Calculated properties

The etch step *TaOCl2 + *Cl → TaOCl3(g) (the Ta is an adatom, and takes Cl from the terrace) on Ta(110) with 4.9 Cl/nm² on the terrace (1.23 nm² supercell) was studied in r2SCAN+rVV10, where its Bader charge of the reacting Cl atom at the transition state equals -0.69 e. Within r2SCAN+rVV10, the ligand transfer Cl* + Ga(CH3)3 → CH3* + GaCl(CH3)2, which hands CH3 to a top Ni atom (originally bonded to 5 Cl) on NiCl2(10-14) slab (1.44 nm² supercell) (remark: the saddle may be that of another motion) is found to have a Bader charge of the reacting Cl atom at the transition state of -0.59 e, a Bader charge of the reacting Ga atom at the transition state of 1.35 e and a Bader charge of the reacting C atom at the transition state of -0.27 e.